{"compound": "amorphous ternary oxide containing gallium and zinc in a mole ratio of 5 to 1", "system": "Ga atom (bonded to 4 O; 3.31 Å from the defect) at an O vacancy with one H 2.2 Å away (charge -1; as H on metal; the missing O was bonded to 2 Ga and 1 Zn; the metals nearest to the vacant site are Ga at 1.6 Å, Ga at 1.7 Å, Zn at 2.4 Å, Ga at 3.0 Å and Ga at 3.1 Å)", "method": "DFT-r2SCAN", "remark": "such values missed their lab check; a learned potential made the glass; metals trap two of the electrons", "quadrupole coupling C_Q of ⁷¹Ga [MHz]": 18.2, "field-gradient asymmetry η": 0.19}
{"compound": "titanium (Ti)", "space_group": "P63/mmc", "system": "P at a vacancy trap site, P in 12-fold Ti coordination", "method": "DFT-r2SCAN", "vibrational energy ħω of P in the fixed host (lowest of three modes) [meV]": 25, "vibrational energy ħω of P in the fixed host (middle of three modes) [meV]": 25, "vibrational energy ħω of P in the fixed host (highest of three modes) [meV]": 29}